Simulation summary

Task: estimate the PBEsol result for the CdHgSeTe (112̄0) surface [#156] (6.6 Å film) (remark: doubtful: it includes the strain energy of another functional's geometry).
Answer: surface energy 0.27 J m⁻²

Task: estimate the GLLB-SC result for As₂PN₅ [#8].
Answer: harmonic mean of the directional hole effective masses 1.622 mₑ

Task: estimate the HSE06@PBE result for the cubic barium chloride (111) surface (4.2 Å film).
Answer: IP 8.02 eV

Q: What does PBE give for the neutral Hf vacancy (site 2 of 2) in Hf₄WC₅ [#166] (30-atom cell)?
A: The mean density of states in a window of roughly ±0.4 eV centred on EF is 0.373 states/eV per atom.

Q: What does GFN1-xTB (tight binding) give for Ge₂SiC₃ [#8]?
A: The calculated largest gap near EF is 0.697 eV and the calculated energy gap between occupied and unoccupied states is 0.697 eV.

Q: What does PBEsol give for an isolated sheet of germanium diselenide?
A: The work function is 5.67 eV.

Task: estimate the SCAN result for the B33 ZrNi (001) surface (6.1 Å film) (remark: doubtful: it includes the strain energy of another functional's geometry).
Answer: surface energy 2.14 J m⁻²

Q: What does PBEsol give for the (100) surface of Ca4PSbO [I4mm] (6.8 Å film)?
A: The mean nearest-neighbour distance is 2.523 Å, the film thickness measured between the outermost atomic centers is 5.017 Å and the minimum distance between any two atoms is 2.262 Å.

Task: estimate the revTPSS result for NiIn₃ [#12].
Answer: mean density of states in a window of roughly ±0.4 eV centred on EF 0.469 states/eV per atom

Q: What does r2SCAN give for barium monoferrite (BaFe₂S₄)?
A: The maximum spin magnetic moment on a single atom is 3.171 μ_B.

Q: What does PBEsol give for Pb2SeSO6 [Pm]?
A: The conduction-band effective mass is 0.56 mₑ.

Q: What does TPSS give for the hafnium titanate (100) surface [#31] (5.8 Å film)?
A: The E_vac − E_CBM is 3.34 eV.